{"compound": "Ag2MnCr2S6", "space_group": "C2/m", "system": "(010) surface, 5.1 Å film", "method": "r2SCAN+rVV10", "remark": "doubtful: the run may have ended in a false, metastable or unconverged electronic or spin state", "ionization potential [eV]": 5.35}
{"compound": "Zn₂SeTe(010) surface", "space_group": "#8", "system": "8.3 Å thin film", "method": "DFT (LDA)", "ionization potential [eV]": 5.53}
{"compound": "AuKCl₂(100) surface", "space_group": "#12", "system": "12.2 Å thin film", "method": "DFT (LDA)", "ionization potential [eV]": 6.54}
{"compound": "Al₄GaP₂As₃(100) surface", "space_group": "#119", "system": "7.9 Å thin film", "method": "GAM", "ionization potential [eV]": 5.32}
{"compound": "Ga₃NAsSb(010) surface", "space_group": "#8", "system": "7.6 Å thin film", "method": "r2SCAN+SOC", "ionization potential [eV]": 5.14}
{"compound": "SrTcO3", "space_group": "C2/m", "system": "(110) surface, 10.4 Å film", "method": "DFT (r2SCAN)", "ionization potential [eV]": 3.78}
{"compound": "SnSrLi₂Se₄(100) surface", "space_group": "#121", "system": "7.0 Å thin film", "method": "HISS+SOC", "ionization potential [eV]": 7.16}
{"compound": "In4AlN5", "space_group": "I-4m2", "system": "(100) surface, 6.9 Å film", "method": "DFT (LDA)", "remark": "doubtful: the cells may differ in a second way, such as a distortion that only some of them made, so their differences needn't come from the stated change", "ionization potential [eV]": 5.54}